{"formula": "ScZnSn(001)", "sg": "No. 62", "case": "12.3 Å film", "xc": "r²SCAN+D3(BJ)-ATM", "density of states within about 0.2 eV of the Fermi energy [states/eV per atom]": 0.497}
{"formula": "Zr3RuRh2", "sg": "P-3m1", "case": "(10-10) surface, 4.0 Å film", "xc": "rMS-RPBEl", "density of states within about 0.2 eV of the Fermi energy [states/eV per atom]": 0.841}
{"formula": "Y2NiZn", "sg": "P4/mmm", "case": "(110) surface, 12.1 Å film", "xc": "mBEEF", "density of states within about 0.2 eV of the Fermi energy [states/eV per atom]": 0.704}
{"formula": "Hf₂PdSi₂(100)", "sg": "No. 12", "case": "8.9 Å film", "xc": "HSE", "density of states within about 0.2 eV of the Fermi energy [states/eV per atom]": 0.340}
{"formula": "LuAgSn(10-10)", "sg": "No. 186", "case": "8.0 Å film", "xc": "GGA-PBEsol", "density of states within about 0.2 eV of the Fermi energy [states/eV per atom]": 0.672}
{"formula": "Ir₄Rh(110)", "sg": "No. 87", "case": "12.8 Å film", "xc": "r²SCAN+SOC", "density of states within about 0.2 eV of the Fermi energy [states/eV per atom]": 1.139}
{"formula": "TiRu5Si4", "sg": "P4/mmm", "case": "(110) surface, 6.2 Å film", "xc": "r²SCAN", "density of states within about 0.2 eV of the Fermi energy [states/eV per atom]": 0.558}
{"formula": "SrYZn₂Ga₂(11-20)", "sg": "No. 164", "case": "4.4 Å film", "xc": "r²SCAN", "remark": "doubtful", "density of states within about 0.2 eV of the Fermi energy [states/eV per atom]": 0.621}
{"formula": "Ni₄GeSi(100)", "sg": "No. 31", "case": "7.5 Å film", "xc": "BLYP", "density of states within about 0.2 eV of the Fermi energy [states/eV per atom]": 0.655}
{"formula": "Au₅In₂(110)", "sg": "No. 15", "case": "9.6 Å film", "xc": "HSE", "density of states within about 0.2 eV of the Fermi energy [states/eV per atom]": 0.262}
{"formula": "YbNi₂Si₂", "sg": "No. 139", "xc": "r²SCAN+SOC", "density of states within about 0.2 eV of the Fermi energy [states/eV per atom]": 2.337}
{"formula": "Ta₅Nb₄Pt", "sg": "No. 123", "xc": "HSE", "density of states within about 0.2 eV of the Fermi energy [states/eV per atom]": 0.875}